Calculated properties

Compound; Space group; Functional; Remark; Formation energy referenced to the Ibam phases of Na₃AlAs₂ and Na₃AlP₂ [meV/atom]
monoclinic ordered Na₃AlAs₀.₅P₁.₅; Cm; HSEsol; doubtful: it includes the strain energy of another functional's geometry; 0.787